With r²SCAN, we obtain for a Ga atom (bonded to 4 O; 3.88 Å from the defect) at an O vacancy holding one H (charge +1; as H on metal; the missing O was bonded to 1 Ga and 3 Zn; nearest metals Ga at 1.8 Å, Zn at 2.1 Å, Zn at 2.3 Å, Zn at 2.8 Å and Zn at 2.9 Å) in amorphous phase of InGaZnO4 (270 K/ps quench) (remark: not checked against measurements; a learned potential made the glass; without the cell's charged background, about 0.2 eV higher per unit of positive charge; with the core hole its sign may differ) a ΔEB(Ga 1s, initial state) with respect to the pristine-film Ga average of 0.06 eV and a Ga 1s binding energy shift without final-state effects, relative to the same atom in the absence of the defect of 0.07 eV.